DFT results

Q: What does LDA on PBEsol geometries give for randomly distributed substitutional C on Si sites in NiSi in #62 (3.1 per 100 lattice sites, or 6% of the Si sites)?
A: The electronic density of states at the Fermi energy, N(EF) is 0.28 states/(eV atom).

Task: estimate the PBEsol ΔSCF on HSE06 geometries result for an O atom (bonded to 2 Si at 1.59 to 1.62 Å with an angle of 144°; 1.7 Å from the defect's centre; 0.2 Å into the amorphous SiO2 from the interface) at a regular Si-Si bond with added Cl (charge -1; 1.1 Å into the Si from the interface) in a stack of Si(001) with an overlayer of SiO2 (model 2) (remark: atoms' shifts narrowly missed their lab check; one small model of the interface; the passivant doesn't stay bonded at the defect).
Answer: O 1s core-level shift with respect to the mean binding energy in the interior of a-SiO2 without the defect -1.23 eV, oxygen 1s chemical shift excluding final-state screening, referred to the average photoemission line inside the amorphous SiO2 film without the defect -0.45 eV and core-hole relaxation contribution to the O 1s chemical shift vs. the defect-free a-SiO2 interior average -0.78 eV

Q: What does optB88-vdW//rev-vdW-DF2 give for RhCl(PF3)2_ads + SiCl3_ads → Rh(PF3)2_ads + SiCl4_ads over MnP-type RhSi(011) with Si termination (cell axes b < a < c) (remark: the same calculation in rev-vdW-DF2 missed its lab check; further bonds break past the saddle)?
A: The energy barrier measured from the isolated adsorbed reactants is 1.12 eV.

Task: estimate the DLPNO-CCSD(T)/CBS//B3LYP-D4 plus ωB97M-V/SMD solvation with no outer waters and a literature proton hydration energy result for the aqueous equilibrium [Ir(OH)3(H2O)3] ⇌ [Ir(OH)4(H2O)2]⁻ + H⁺ (remark: the same calculation in ωB97M-V/SMD missed its lab check; the method's mean absolute error on like measurements is 4.4 log units).
Answer: pKa value at 25 °C 12.4

Task: estimate the LDA result for polar orthorhombic (Pca21) HfO2 with Y on 12.5% of the cation sites and F on 6.25% of the anion sites (stress-free, one quasi-random Hf28Y4O60F4 cell, single domain, axis 1 the long one and 3 along the polarization as counted from fluorite) (remark: not checked against measurements).
Answer: C11 406 GPa, C22 391 GPa, C33 385 GPa, C23 140 GPa, C13 136 GPa and C12 165 GPa

Task: estimate the r2SCAN result for an In atom (bonded to 6 O; 3.27 Å from the defect) at an O vacancy holding two H (charge 0; as two H on metals; the missing O was bonded to 3 In and 1 Zn; nearest metals In at 1.8 Å, Zn at 2.0 Å, In at 2.2 Å, In at 2.6 Å and Ga at 3.5 Å) in amorphous InGaZnO4 (a-InGaZnO4) (remark: not checked against measurements; a learned potential made the glass; includes a lasting rearrangement of the glass; with the core hole its sign may differ).
Answer: initial-state indium 1s core-electron binding energy minus its mean value in the film without defects -0.25 eV and defect-induced initial-state shift in the In 1s binding energy of the same atom -0.26 eV

Task: estimate the r²SCAN-D4//ωB97X-D3(BJ) result for the protonolysis reaction NbF5(g) + HI(g) → NbF4I(g) + HF(g) (remark: the same calculation in ωB97M-V missed its lab check on activation energies; the saddle lies below the separated products).
Answer: enthalpy of activation at 298 K (singlet pathway, from separated reactants) 30.8 kJ mol⁻¹

Task: estimate the ωB97M-V//r²SCAN+rVV10 result for benzotriazole adsorbed on Si(100)-(2×1), with one OH and one H on each dimer, and every OH on the same side of the row (coverage 0.85 per nm², intact) (remark: not checked against measurements).
Answer: E_slab+ads − E_slab − E_ads,free -0.91 eV